First-principles data

SevenNet-l3i5 (machine-learned potential) run on AlYLa2O6 in Pm finished: lowest optical phonon frequency at Γ (imaginary shown as negative) = 59.99 cm^-1
PBE+D3(BJ) run on InGa3S4 in P3m1 finished: cell volume per atom = 22.6 Å³/atom
PET-OMAD-S (machine-learned potential) run on MgAgAs-type PtTiGe, +2.4% [001] uniaxial strain finished: energy difference ΔE with respect to the unstrained lattice = 3.262 meV/atom, stress along the uniaxial loading direction (positive for tension) = 2.611 GPa
DFT (PBE) run on SnZrPb2O6 in Pmm2 finished: cell volume per atom = 14.6 Å³/atom
RPBE run on Cu3AsSe4 in I-42m, +1% biaxial strain in the (001) plane finished: density of states N(E) averaged over approximately E_F ± 0.2 eV = 0.333 states/eV per atom
DFT (PBEsol) run on VLuS4 in I4_1/amd finished: enthalpy of formation = -1.17 eV/atom
HSEsol run on BiLiCl4, isolated sheet finished: CBM depth below vacuum = 4.37 eV
DFT (PBEsol) run on Co2HfSc in Fm-3m finished: net magnetization = 0.20 μ_B/atom
WC run on InYN2 in R-3m finished: calculated E_g^dir = 1.910 eV
DFT (PBE) run on CaMnF4 in I4/mcm, +1.2% biaxial strain in the (001) plane finished: strain perpendicular to the (001) plane = -0.574 %
vdW-DF run on Ga2AlScN4 in R3m, biaxial ε_∥ = -0.8%, (0001) plane finished: cell volume per atom = 10.1 Å³/atom
PBE+D3(BJ) run on Al2PBr, isolated sheet finished: CBM depth below vacuum = 4.18 eV